Computed values

zinc-blende gallium monoarsenide, complex of substitutional Mg on the Ga site and substitutional Te on the As site, lowest-energy configuration for each charge state by hybrid DFT (HSE06) → lowest principal value of the elastic dipole (positive if it expands the crystal) (charge 0) 7.0 eV, middle principal value of the elastic dipole (positive if it expands the crystal) (charge 0) 9.1 eV, highest principal value of the elastic dipole (positive if it expands the crystal) (charge 0) 9.1 eV